Simulation summary

AgZn₂BaSi (I4mm), keeping the BaMg₂AgSi lattice / HSE06 / calculated band gap: 0.0 eV
YOI (R3̄m) / HSE06+D3 / calculated band gap: 3.2 eV
HfSc₂MgO₆ (R3̄) / HSE06 / calculated band gap: 6.5 eV
TiSnS₂Se₂ (P3m1) / HISS / calculated band gap: 1.1 eV